At the GAM level, the point defect Ni_Sn in orthorhombic dicadmium stannate (site fraction 1/4) (remark: doubtful: it includes the strain energy of another functional's geometry) shows an energy of substitution of 4.7 eV. According to r2SCAN+SOC, PtAg8 (space group I4/mmm) (remark: doubtful: it includes the strain energy of another functional's geometry) has a formation energy from the elements of 0.0 eV/atom. At the r2SCAN+D3(BJ)-ATM level, the point defect In_Ge in kesterite Cu2GeTe4Zn (site fraction 1/5) (remark: doubtful) shows an energy of substitution of -1.0 eV. According to PBEsol+DMFT, a (0001) slab of Ni-Fe compound Ni3Fe (space group P63/mmc) (4.0-Å-thick slab) has a maximum long-time d-shell magnetic moment in the paramagnetic phase of 2.717 μB and a largest instantaneous d-shell magnetic moment of 2.871 μB.